Computed values

DFT-r2SCAN predicts that tetragonal Ga2GeTe (I-42d) has an electron band mass of 0.04 m_e.
DFT-PBEsol predicts that tetragonal BeMg3S4 (I-42m) has an electron band mass of 0.44 m_e.
DFT-PBEsol gives ScBi2Se3SCl (Cm) an electron band mass of 0.21 m_e.
r2SCAN+rVV10 gives CsRb2Na15As6 (P31m) (remark: doubtful: the gap is so narrow that the bands may be inverted) an electron band mass of 0.09 m_e.
GLLB-SC predicts that tetragonal Mg4SeSTe2 (I-4) has an electron band mass of 0.25 m_e.
DFT-r2SCAN gives triclinic K2Sb2STe2Se (P1) an electron band mass of 0.38 m_e.
rev-vdW-DF2 predicts that bulk Janus 2H-MoSSe has an electron band mass of 0.58 m_e.
SG4 gives monoclinic BaSeP2O8 (C2/m) (remark: doubtful) an electron band mass of 0.99 m_e.
BEEF-vdW predicts that tetragonal CsKMg2Sb2 (P4mm) has an electron band mass of 0.14 m_e.
vdW-DF-cx predicts that Hf2Pt2InSb (I-42d) (remark: doubtful) has an electron band mass of 0.75 m_e.
MGGAC gives an ultrathin sheet of rhombohedral CdAt2 (R-3m) (3-layer stack) an electron band mass of 0.40 m_e.
DFT-r2SCAN gives monoclinic Fr2NaAgS2 (C2/m) an electron band mass of 0.38 m_e.
r2SCAN+D3(BJ) gives monoclinic In3GaSe4 (Cm) an electron band mass of 0.13 m_e.
rev-vdW-DF2 gives triclinic CdHgV2O6 (P1) (remark: doubtful) an electron band mass of 0.70 m_e.
DFT-r2SCAN gives tetragonal Ti2FePtSb2 (I-42d) (remark: doubtful) an electron band mass of 0.68 m_e.
HSE06+D3(BJ) gives an ultrathin sheet of rhombohedral HfTiSnS6 (R3) (2-layer stack) an electron band mass of 0.51 m_e.
DFT-r2SCAN predicts that trigonal strontium zincate (P3121) has an electron band mass of 0.38 m_e.
DFT-r2SCAN gives cubic RbCuH2 (Fd-3m) an electron band mass of 0.24 m_e.
SCAN+rVV10 gives triclinic MgGaAlSe3Te (P1) (remark: doubtful: the cell isn't fully relaxed) an electron band mass of 0.24 m_e.
MS0 predicts that orthorhombic Cs2Ca2H2ClF3 (Fmmm) has an electron band mass of 0.62 m_e.
r2SCAN+rVV10 gives MoWO6 (P-1) (remark: doubtful) an electron band mass of 0.71 m_e.
EV93 predicts that an ultrathin sheet of orthorhombic tin(II) oxide (Pca21) (2-layer stack) has an electron band mass of 0.55 m_e.
DFT-r2SCAN gives orthorhombic KZrF5 (Immm) (remark: doubtful) an electron band mass of 2.82 m_e.
DFT (LDA) gives MgPb3S4 (R-3m) an electron band mass of 0.26 m_e.